DFT results

rhombohedral SbVC2 (space group R3m, no. 160), ultrathin sheet, 4 monolayers | PBE+D3(BJ) (remark: doubtful) | WF 5.58 eV
(110) cubic lead germanide PbGe surface (space group F-43m, no. 216), 9.1 Å thick film | DFT-LDA | WF 4.44 eV
HfTiS2Se2, Cl substituting for S in a sheet, 1 in 12 | DFT (r2SCAN) | WF 5.31 eV
(11-20) hexagonal hafnium molybdenum nitride HfMoN2 surface (space group P-6m2, no. 187), 3.6 Å thick film | AM05 | WF 2.79 eV
CaPd2P2 (space group I4/mmm), (100) surface, 8.2 Å film | DFT (PBE) | WF 3.85 eV
Ag, (111) film, about 12 Å thick | DFT (PBEsol) | WF 4.65 eV
(010) monoclinic PdTeSe surface (space group C2/m, no. 12), 5.9 Å thick film | RPBE | WF 4.88 eV
TaMo4, (0001) film, about 14 Å thick ({111} on the underlying cubic axes), with W for the outermost Mo | DFT (r2SCAN) | WF 4.15 eV